When gaseous Fe(C6H6NO2)3 (C6H6NO2 has SMILES CC(=O)C(C#N)=C(C)[O-]) (from the crystal with space group P21/c, 8 formula units per primitive cell) is calculated with r²SCAN on an unrelaxed geometry taken from a crystal, the energy of the S = 1/2 state relative to the S = 5/2 state is 81 kJ/mol and the energy of the S = 3/2 state relative to the S = 5/2 state is 85 kJ/mol.